Computed values

Compound  Case  Method  Remark  Result
polar orthorhombic ZrO2 (space group 29) with cation-site Y at 6.25% and compensating O vacancies on 1.56% of the O sublattice  (111) film at -3% biaxial strain, one quasi-random Zr30Y2O63 cell, uniform polarization reversal through the tetragonal structure  HSE06 on r2SCAN+rVV10 geometries  not checked against measurements; the path passes a structure below both polar states  ferroelectric switching energy barrier 16.1 meV per formula unit
beta-silicon nitride  (Mg_Si–O_i) defect complex, in its lowest form at each charge  r2SCAN meta-GGA  the supercell may bias an open shell's anisotropy; not checked against measurements  sensitivity of the defect formation energy to biaxial tensile strain in the (001) plane, charge state -1, electron chemical potential at the VBM -251 meV/%; strain derivative of the defect formation energy for uniaxial stress along [100] (tensile strain positive), charge state -1, E_F at the VBM, minimum over defect orientations -99 meV/%; max. dE_f/dε over orientations (uniaxial stress ∥ [100], tensile ε > 0, q = -1, E_F = E_VBM) -57 meV/%
cubic (B1) Al0.67Sc0.33N with 2.08% cation-site Mg and 2.08% anion-site O substitution  stress-free, one quasi-random Al31Sc16MgN47O cell  r2SCAN+rVV10  this method missed its lab check  E − E_wz 94.0 meV per formula unit
zinc-blende indium(III) phosphide  C_In defect  DD-RSH-CAM  unreliable, as a larger cell changes the relaxation energy greatly; this method missed its lab check on levels  average phonon energy for hole capture in charge state 0 19 meV
Al substituting for Sc at the Σ5 (210)[001] symmetric tilt grain boundary in L12 Al3Sc  most stable site, one antisite atom per 1.12 nm²  r2SCAN meta-GGA  -  shortest Al-Al bond length at the antisite atom 2.61 Å; nearest-neighbor Al-Sc distance from the antisite atom 2.88 Å; Voronoi volume of the Al antisite 17.9 Å3
(Zn, Ta) co-doped layered hexagonal GaN with 4.17% Zn and 2.08% Ta on the cation sites, layers held flat  stress-free, one quasi-random Ga45Zn2TaN48 cell  HSE06 on r2SCAN+rVV10 geometries  not checked against measurements  E − E_wz 443.7 meV per formula unit
gaseous Mo(N2)  name: (dinitrogen)molybdenum  ωB97M-V without VV10//ωB97X-D3(BJ)  not checked against measurements  rotationally averaged electronic polarisability in the static limit 14.7 Å3
AlMe3 adsorbed on bare NiSi(010), in the setting Pnma, whose b is the shortest axis  coverage 0.89 per nm², intact  vdW-DF2  not checked against measurements; the slab relaxes otherwise than in r2SCAN+rVV10; the thin slab distorts; counts from the monomer, though the vapour can be largely dimers; the surface is metastable, as it has a lower form; at best metastable, as a reacted form is lower in r2SCAN+rVV10  energy of adsorption, negative when adsorption is favorable -0.33 eV
rutile stannic oxide  C_Sn defect  r2SCAN with HSE06 band edges  the host's gap may be too narrow; the carriers probably lie mostly on the host's atoms  (+/0) CTL above the VBM 1.30 eV; (+/0) CTL below the CBM 1.55 eV
interstitial carbon at the coincidence interface joining the (110) face of tetragonal WSi2 to the tantalum-terminated (0001) face of TaN in the WC structure  one solute atom per 0.71 nm², matched at 4:9 surface cells, rotated by 0.2°, TaN strained by 3.1% and 2.3%  r2SCAN meta-GGA  not checked against measurements; an idealized interface, with no sites tried inside the TaN; the host has moments that may be an artifact; the conductor would break within itself first  surface segregation energy of an interstitial solute from bulk WSi2 onto the WSi2 fracture surface (< 0 when bound) -4.75 eV
H2O adsorbed on Si-terminated CoSi2(111)  -  optB88-vdW//rev-vdW-DF2  the same calculation in rev-vdW-DF2 missed its lab check on binding energies  adsorption free energy in the harmonic approximation at 200 °C and 10 Pa 0.75 eV; adsorption free energy in the harmonic approximation at 300 °C and 10 Pa 0.96 eV; adsorption free energy in the harmonic approximation at 400 °C and 10 Pa 1.17 eV
4H-silicon carbide  (As_Si–Mg_Si) defect complex, 4H polytype, charge +1, Cs symmetry  PBEsol at r2SCAN's lattice  -  average distance between the defect Mg atom and 4 neighboring C atoms 2.096 Å